Computed values

Cs1 Hg4 K3 Sb4 (P2/m), uniaxial [100] strain of +4.5%, laterally clamped by GGA-PBE (remark: doubtful) => E_strained − E_unstrained 11.67 meV atom⁻¹
Mo1 Nb3 W4 (Cmm2), +1% equibiaxial strain in (001) by PET-OMat-S (machine-learned potential) => E_strained − E_unstrained 3.718 meV atom⁻¹, average in-plane stress (tensile positive) 3.418 GPa
Mo3 S6 Se2 W1 (Pm), uniaxial [010] strain of -1% by PET-OMat-S+D3(BJ) (machine-learned potential) => E_strained − E_unstrained 1.076 meV atom⁻¹, uniaxial stress (tension positive) -1.958 GPa
SnSb2Te4 (R-3m), +0.8% biaxial strain in the (0001) plane by rev-vdW-DF2 => E_strained − E_unstrained 0.802 meV atom⁻¹, average in-plane stress (tensile positive) 0.497 GPa
Fe2 Ni1 Pt1 (Pmmm), +3% equibiaxial strain in (001), other strain components zero by SevenNet-0 (machine-learned potential) => E_strained − E_unstrained 16.61 meV atom⁻¹, average in-plane stress (tensile positive) 6.903 GPa
Cd4 Se1 Te3 (P-43m), -1% equibiaxial strain in (111) by SevenNet-l3i5 (machine-learned potential) => E_strained − E_unstrained 1.409 meV atom⁻¹, average in-plane stress (tensile positive) -0.654 GPa
C2 Si1 Zr1 (R3m), uniaxial [0001] strain of +1.5% by LDA => E_strained − E_unstrained 2.938 meV atom⁻¹, uniaxial stress (tension positive) 4.916 GPa
β′-AgZn, -1.5% equibiaxial strain in (001) by PET-OMat-S (machine-learned potential) => E_strained − E_unstrained 0.231 meV atom⁻¹, average in-plane stress (tensile positive) -0.091 GPa
Hf2 O8 Ti1 Zr1 (P-42m), -4.5% equibiaxial strain in (001), other strain components zero by SevenNet-l3i5 (machine-learned potential) => E_strained − E_unstrained 74.59 meV atom⁻¹, average in-plane stress (tensile positive) -26.00 GPa
Ge2 Pt3 Si1 Ti3 (P3m1), +1% equibiaxial strain in (0001), other strain components zero by GGA-PBE => E_strained − E_unstrained 3.950 meV atom⁻¹, average in-plane stress (tensile positive) 3.498 GPa
cubic perovskite BaRuO3 (Pm-3m), +1.5% shear strain between [110] and [001] by MACE-MPA-0 (machine-learned potential) => E_strained − E_unstrained 0.698 meV atom⁻¹, σ_shear 1.116 GPa
Cd1 Hg2 Se4 Sn1 (Pmmm), -4.5% equibiaxial strain in (001), other strain components zero by MACE-MPA-0 (machine-learned potential) => E_strained − E_unstrained 41.99 meV atom⁻¹, average in-plane stress (tensile positive) -6.811 GPa
NbWSi4 (Amm2), -1.2% biaxial strain in the (010) plane by r²SCAN (remark: doubtful) => E_strained − E_unstrained 4.722 meV atom⁻¹
Mo1 W1 (Cmmm), uniaxial [001] strain of +0.5% by MACE-MPA-0 (machine-learned potential) => E_strained − E_unstrained 0.410 meV atom⁻¹, uniaxial stress (tension positive) 1.655 GPa
Li2TaNbO6 (R3), +2.25% shear strain between [11-20] and [0001] by GGA-PBEsol => E_strained − E_unstrained 1.291 meV atom⁻¹, σ_shear 1.766 GPa
Ge3 Ni3 Pd1 Si1 (Pm), uniaxial [100] strain of +3.6%, laterally clamped by LDA (remark: doubtful) => E_strained − E_unstrained 12.98 meV atom⁻¹